Computed values

Formula; Symmetry; Case; Method; Computed band gap [eV]
CdLiRbTe2; I-4m2, #119; on the lattice of RbLiMgTe2; hybrid DFT (HSE06); 2.24
RuNaF6; R-3, #148; +0.5% biaxial strain in the (0001) plane; MS1; 1.94
Hg2Pb4Se2TeS3; C2, #5; on the lattice of Cd4Hg2Se2TeS3; rev-vdW-DF2; 0.00
CuCeGe; P6_3/mmc, #194; +1.6% biaxial strain in the (0001) plane; DFT (r2SCAN); 0.00
Li4SrAs2; R-3m; on the lattice of Li4SrP2; BEEF-vdW; 0.83
BaAu2SiO3Se; P1; -; HSEsol; 1.77
Co2Ir2Sb4TeSe3; P1; -; revPBE0; 2.07
HfHgCl6; R-3, #148; -; TASK; 3.13
In3Pd2Rh; P4/mmm, #123; -; HSEsol+SOC; 0.00
Sn2Ni3Cu3; Fmmm, #69; +3% biaxial strain in the (100) plane, other dimensions held; hybrid DFT (HSE06); 0.00
WMoO4; P4/mmm, #123; -; hybrid DFT (HSE06); 1.69
Mn2GaSi; Cmmm; -; vdW-DF-cx; 0.00